DFT results

the protonolysis reaction RuO(NH₂)₂F₂(g) + NH₃(g) → RuO(NH₂)₃F(g) + HF(g) was studied in PW6B95-D3(BJ)//ωB97X-D3(BJ) (remark: the same calculation in ωB97M-V missed its lab check on transition metals' reaction enthalpies), where its reaction enthalpy at 298 K equals 2.7 kJ/mol.

Within PBE0-D3(BJ)//ωB97X-D3(BJ), the gas-phase ligand exchange Ta((CH3)3CN)(N(CH3)2)3 + Al(CH3)3 → Ta((CH3)3CN)(N(CH3)2)2(CH3) + Al(N(CH3)2)(CH3)2 (remark: not checked against measurements) is found to have a reaction enthalpy at 298 K of 0.5 kJ/mol.